DFT results

The reaction [C5H9O2]* + MoO2Cl2 → Cl* + [C5H9O2]MoO2Cl* at a full inhibitor layer of pivalic acid (bound by tBuCOOH + OH* → C5H9O2* + H2O; 3.6 per nm²) on amorphous Al2O3 with 7.2×10¹⁴ OH/cm² (supercell area of 1.11 nm²) was studied in r2SCAN+rVV10 (remark: an unconfirmed saddle; one patch of a glass that a learned potential made; the slab has a lower form), where its Mo–O distance between the reacting atoms in the transition state equals 3.44 angstrom, its Cl–Al distance between the reacting atoms in the transition state equals 3.22 angstrom, its Mo–Cl distance between the reacting atoms in the transition state equals 2.26 angstrom and its O–Al distance between the reacting atoms in the transition state equals 1.86 angstrom.